Simulation summary

r2SCAN+rVV10 gives monoclinic BiRu2O5 in No. 14 a maximum on-site magnetic moment of 0.73 μ_B, a Js of 0.06 T, an absolute spin polarisation at the Fermi level of 35 % and a FM stabilisation energy against the most favourable competing order of 14 meV per magnetic atom. DFT (r2SCAN) predicts that hexagonal HfMn2Be3 in No. 191 has a maximum on-site magnetic moment of 2.97 μ_B, a Js of 0.00 T, an absolute spin polarisation at the Fermi level of 0.00 % and a FM stabilisation energy against the most favourable competing order of -106 meV per magnetic atom. DFT (r2SCAN) gives monoclinic CaRuO5 in No. 9 a calculated energy band gap of 0.63 eV. r2SCAN+U gives rhombohedral Y3GaO6 in No. 148 a net magnetization of 0.00 Bohr magnetons per atom. DFT (r2SCAN) gives triclinic CuBS2 in No. 2 a volume per atom of 18.3 Å³ per atom. DFT (r2SCAN) gives monoclinic KFeSe2 in No. 15 a volume per atom of 28.1 Å³ per atom. DFT (r2SCAN) predicts that trigonal Fe3CoSb4 in No. 164 has a maximum on-site magnetic moment of 2.60 μ_B, a Js of 0.00 T, an absolute spin polarisation at the Fermi level of 0.00 % and a FM stabilisation energy against the most favourable competing order of -29 meV per magnetic atom. DFT (r2SCAN) gives hexagonal ordered Ta0.25Nb0.75N in No. 194 a calculated energy band gap of 0.00 eV. r2SCAN+U predicts that Mg7Mn5V4O16 in P4mm has a G of 99 GPa and an elastic modulus of 248 GPa. hybrid DFT (HSE06) gives tetragonal CuPN2 in No. 122 a calculated Eg^dir of 3.66 eV. DFT (r2SCAN) predicts that rhombohedral Th2Mn3Si in No. 166 (remark: the magnetic order is undecided) has a maximum on-site magnetic moment of 3.63 μ_B, a Js of 0.00 T, an absolute spin polarisation at the Fermi level of 0.00 % and a FM stabilisation energy against the most favourable competing order of -68 meV per magnetic atom. r2SCAN, quasi-harmonic to first order gives cubic Sc16RuGa6Al9 in No. 225 a mean linear thermal expansion coefficient at 300 K from r2SCAN of 13.3 ppm/K, a r2SCAN average linear TEC in the range 300–1000 K of 14.3 ppm/K, a mode-averaged Grüneisen parameter at 300 K calculated with the r²SCAN functional of 1.61 and a r2SCAN thermal pressure coefficient at 300 K of 3.29 MPa/K.